Calculated properties

TASK predicts that oxygen interstitial near the heterointerface of an amorphous HfO2 film on amorphous InGa3Zn2O8 (interface 1, 1.1 Å into a-InGa3Zn2O8, charge +2: bonded to 1 Hf + 1 O, charge -2: bonded to 1 Ga + 1 Hf + 1 In) (remark: one site in one model; shallow levels aren't counted; includes a wider rearrangement of the stack) has a lowest-formation-energy charge state with the Fermi level at the valence band edge of amorphous InGa3Zn2O8 of 2 e and a stable charge state at the CBM of amorphous InGa3Zn2O8 of -2 e. HISS gives Ga_Al defect near the interface between amorphous Al2O3 and the amorphous InGa3Zn2O8 beneath it (a-Al2O3 side, 5.1 Å from interface 1, site with 6 O nearest neighbors) (remark: one site in one model; shallow levels aren't counted) a lowest-formation-energy charge state with the Fermi level at the valence band edge of amorphous InGa3Zn2O8 of 1 e and a stable charge state at the CBM of amorphous InGa3Zn2O8 of 0.00 e.